Simulation summary

| compound | system | theory | remark | Mo 3d5/2 XPS peak position on a Fermi-referenced binding-energy scale calibrated with one measured line [eV] | Mo 3d5/2 binding energy shift relative to the substrate peak [eV] |
|---|---|---|---|---|---|
| pristine Mo(110) | surface Mo atom (bonded to 10 Mo, and to C of the adsorbate; level with the adsorbate-free surface's top heavy atom; one of 2 alike) beside intact adsorbed benzene, adsorbed at a surface density of 0.89 × 10¹⁴ per cm² | RPBE ΔSCF on r²SCAN+rVV10 geometries | its lab check passed, but had no case like this | 227.68 | -0.22 |